third transition state in the aqueous oxidation of the Ga-As bond of Ga(OH)2(H2O)-AsH2 (a cluster model of GaAs) by H2O2, 3 further explicit waters, etchant at 1 mol/L, multistep oxidation; at this point: Ga-O forms and Ga-As breaks by ωB97M-V/SMD//B3LYP-D4 => Ga-As Wiberg bond order (bond to the leaving group) 0.60, intrinsic atomic orbital charge on the central Ga 1.16 e, intrinsic atomic orbital charge on the leaving As 0.83 e, Ga-O Wiberg bond order (forming bond) 0.08
Ir (Fm-3m), Ge on Ir's site at the coherent twin boundary on (111) by r²SCAN (remark: not checked against measurements) => segregation energy (on the site nearest the fault plane, negative if bound) -0.106 eV
solid Ga(hfac)(Me)2, molecular crystal, space group I41/a, 8 formula units per primitive cell, hypothetical packing copied from the In analogue, an ordered model of a disordered crystal by rev-vdW-DF2 (remark: this method missed its lab check on differences between like compounds; this functional's sublimation energies depend on the pseudopotentials) => static sublimation energy (no vibrations) 70.7 kJ/mol, sublimation enthalpy at 298 K (estimated as the static energy minus 2RT) 65.7 kJ/mol, energy to separate the crystal into unrelaxed molecules 74.4 kJ/mol, energy change of a free molecule on relaxing from its shape in the crystal -3.7 kJ/mol
a-In-Ga-O (cation ratio In:Ga = 1:2), O atom (bonded to 2 In and 1 Ga; 3.89 Å from the defect) at an O vacancy (charge +2; the missing O was bonded to 2 In and 1 Ga; nearest metals Ga at 2.1 Å, In at 2.4 Å, In at 2.7 Å, Ga at 3.0 Å and Ga at 3.4 Å) by HSE06 on r2SCAN geometries (remark: such values missed their lab check; a learned potential made the glass) => quadrupole coupling C_Q of ¹⁷O -5.23 MHz
GaN, rhodium interstitial, spin magnetic moments of 0 and 1 μB in charge states +3 and +2, respectively by DD-r2SCAN => mass-weighted displacement ΔQ between the charge states (+3/+2) 2.14 amu^½ Å, largest displacement of an atom between the charge states (+3/+2) 0.18 Å
a-In–Ga–Zn–O with cation ratio In:Ga:Zn = 2:1:1, Zn atom (bonded to 5 O; 3.24 Å from the defect) at interstitial H (charge -1; as H on metal; nearest metals Ga at 1.8 Å, In at 2.1 Å, Zn at 2.6 Å, Zn at 2.7 Å and In at 3.0 Å) by r²SCAN (remark: such values missed their lab check; a learned potential made the glass; usually not the lowest form at this charge) => quadrupole coupling C_Q of ⁶⁷Zn 12.3 MHz, field-gradient asymmetry η 0.50
amorphous-phase Ga₂O₃, O atom (bonded to 3 Ga; 2.29 Å from the defect) at an O vacancy holding one H (charge +1; as H on metal; the missing O was bonded to 3 Ga; nearest metals Ga at 1.8 Å, Ga at 1.9 Å, Ga at 2.4 Å, Ga at 3.3 Å and Ga at 3.6 Å) by HSE06 on r2SCAN geometries (remark: such values missed their lab check; a learned potential made the glass) => quadrupole coupling C_Q of ¹⁷O 6.26 MHz
Al_Si at the (113) twin boundary in C54 TiSi₂, substituting on the most compressed Si site, one solute atom per 0.72 nm², with a the shortest axis and c the longest by r²SCAN (remark: not checked against measurements) => segregation energy from a substitutional site in bulk TiSi2 (negative if bound) 0.25 eV